Within hybrid DFT (HSE06), WMoO6 (R3m) is found to have a computed smallest direct gap of 3.29 eV, a computed energy gap including spin-orbit interaction of 3.18 eV and a computed spin-orbit-corrected direct band-gap energy of 3.21 eV.
Within DFT (r2SCAN), Sr3RuO6 (P21/c) is found to have a logarithmic derivative of the magnetic moment with respect to volume of 0.15 and a hydrostatic bulk modulus of 115 GPa.
Within DFT (r2SCAN), SrAg2F8 (I-4) is found to have an energy offset between the first and second valence bands of 0.00 eV.
MnAsO4 (P21/c) was studied in r²SCAN+U, where its elastic stiffness constant C$_{11}$ equals 128 GPa, its elastic stiffness constant C$_{12}$ equals 68.5 GPa, its elastic stiffness constant C$_{13}$ equals 38.5 GPa, its elastic stiffness constant C$_{22}$ equals 196 GPa, its elastic stiffness constant C$_{23}$ equals 52.4 GPa and its elastic stiffness constant C$_{33}$ equals 114 GPa.
Within DFT (r2SCAN), hexagonal Zr$_3$Ir$_2$AuZn$_3$ (#189) is found to have an average imaginary part of the interband relative permittivity (800–2500 nm) of 44.
Within r²SCAN+rVV10, cubic Fr$_2$CuAsBr$_6$ (#225) is found to have a volume of 30.4 A^3/atom.
trigonal KAgIrF$_6$ (#149) was studied in DFT (r2SCAN), where its K 3p electron count per atom (filled states) equals 6.0, its normalized first moment of the occupied K 3p projected density of states about the VBM equals -11.97 eV, its Ag 4d electron count per atom (filled states) equals 9.9, its normalized first moment of the occupied Ag 4d projected density of states about the VBM equals -1.22 eV, its Ir 5d electron count per atom (filled states) equals 6.4 and its normalized first moment of the occupied Ir 5d projected density of states about the VBM equals -3.30 eV.
Within r²SCAN+rVV10, cubic Sr$_2$AuP (#225) is found to have a m*$_{DOS}$ (electrons) of 1.1 mₑ, an effective density of states in the conduction band at room temperature of 2.9e+19 cm⁻³, an energy separation between the two lowest conduction bands of 1.24 eV, a m$_h$* of 0.23 mₑ, an effective hole mass for density of states calculations of 1.0 mₑ and a VB effective density of states at room temperature of 2.5e+19 cm⁻³.